DFT results

Formula, Symmetry, Functional, Result
barium chromium tantalum oxide (Ba2CrTaO6), No. 194, r2SCAN+U, "rms displacement at 298 K (O, c) 0.078 Å; rms displacement at 298 K (O, perpendicular to c) 0.079 Å"
scandium telluride (Sc2Te3), No. 71, r2SCAN+rVV10, "rms displacement at 298 K (Sc, a) 0.096 Å; rms displacement at 298 K (Sc, b) 0.101 Å; rms displacement at 298 K (Sc, c) 0.107 Å; rms displacement at 298 K (Te, a) 0.094 Å; rms displacement at 298 K (Te, b) 0.120 Å; rms displacement at 298 K (Te, c) 0.101 Å"
lanthanum bismuth indium telluride (LaBiIn2Te4), No. 10, r2SCAN+rVV10, "rms displacement at 298 K (La, a) 0.121 Å; rms displacement at 298 K (La, b) 0.098 Å; rms displacement at 298 K (La, c) 0.131 Å; rms displacement at 298 K (Bi, a) 0.157 Å; rms displacement at 298 K (Bi, b) 0.140 Å; rms displacement at 298 K (Bi, c) 0.166 Å"
TlAgZnF6, P-31c, r2SCAN, "rms displacement at 298 K (Tl, c) 0.177 Å; rms displacement at 298 K (Tl, perpendicular to c) 0.116 Å; rms displacement at 298 K (Ag, c) 0.136 Å; rms displacement at 298 K (Ag, perpendicular to c) 0.144 Å; rms displacement at 298 K (Zn, c) 0.158 Å; rms displacement at 298 K (Zn, perpendicular to c) 0.119 Å"